Compound & Symmetry & System & Method & Remark & Mean electron effective mass [electron masses] \\
\hline
Hf$_2$ZrTiO$_8$ & Pmm2 & under biaxial strain of +1% in the (001) plane & PBE & - & 1.34 \\
MgCdZn$_2$Se$_4$ & Cm & - & PBE+D3(BJ) & - & 0.11 \\
BaMg2S3 & Cmcm & - & PBE & - & 0.33 \\
KLiTa$_2$O$_6$ & R3 & at 3 GPa & PBE & - & 1.09 \\
SrSnBr$_4$ & P4/nmm & - & rVV10 & - & 0.52 \\
Ba$_3$SrTa$_2$O$_9$ & P6$_3$/mmc & - & r²SCAN & doubtful & 1.27 \\
Sn$_2$ZrGeO$_8$ & Pmm2 & - & mBJ & - & 0.35 \\
RbAu$_3$O$_2$ & P-3m1 & - & LDA & - & 1.26 \\
In$_4$Ga$_4$P$_5$As$_3$ & Cm & under uniaxial strain of -0.8% in the [010] direction & PBE+D3(BJ) & - & 0.05 \\
Mg3H4O5 & P-3m1 & +2% uniaxial strain along [1-100] & rev-vdW-DF2 & - & 0.43 \\
HAlO2 & Pnma & on the lattice of HGaO2 & PBEsol & - & 0.36 \\
SrSc2TiO6 & Pmc21 & - & PBEsol & doubtful & 2.52 \\